| Compound | Space group | Theory | CIELAB lightness | CIE a* | CIELAB yellow-blue coordinate b* | CIELAB chroma |
|---|---|---|---|---|---|---|
| Ca₂Mg₅As₃N₂ | No. 139 | r2SCAN meta-GGA | 50 | -2 | -13 | 13 |
| AuNbS2 | P63/mmc | r2SCAN meta-GGA | 68 | 0.00 | 6 | 6 |